DFT results

formula; system; functional; remark; EB(Cl 2p3/2) (adsorbate-free surface E_vac = 0, calibrated to one experimental line) [eV]
fluorinated monoclinic HfO2(001), with 7.6 bridging F per nm²; "Cl atom (bonded to Ti; Cl-Ti 2.19 Å) of intact adsorbed TiCl4, coverage 0.95 per nm²"; HSE06 ΔSCF on r2SCAN+rVV10 geometries; "its lab check passed, but had no case like this; one of several forms of this termination; the surface is metastable, as it has a lower form"; 204.46